We ran r2SCAN on hexagonal GaN (P63mc) with Sn substituting for 6.25% of the N atoms (2.7×10²¹ cm⁻³) (periodic array of neutral dopants, at the undoped r2SCAN lattice, no spin-orbit coupling) (remark: not checked against measurements) and found that its calculated mean energy of the minority-spin Sn p level in the gap above the valence band edge is 1.29 eV, its calculated lower band edge of the minority-spin Sn p defect band within the gap, above E_V is 0.79 eV, its calculated maximum energy of the minority-spin Sn p-derived gap states above the VBM is 1.82 eV, its filling of the minority-spin Sn p level in the gap is 100 % and its Sn character of the minority-spin Sn p level in the band gap is 35 %.